Computed values

Within Boltzmann equation in r2SCAN, strontium monogermanide (P2$_{1}$2$_{1}$2$_{1}$) (temperature: 300) is found to have a mean lattice thermal conductivity at 300 K by the Boltzmann equation in r2SCAN of 1.64 W/(m K), a lattice thermal conductivity in its worst direction at 300 K by the Boltzmann equation in r2SCAN of 1.16 W/(m K), a ratio of the best direction's lattice thermal conductivity to the worst's at 300 K by the Boltzmann equation in r2SCAN of 1.74, a mean width of the phonons, as a share of their frequency, at 300 K by the Boltzmann equation in r2SCAN of 1.61 % and a share of the lattice thermal conductivity that is tunnelling between modes at 300 K by the Boltzmann equation in r2SCAN of 10.39 %.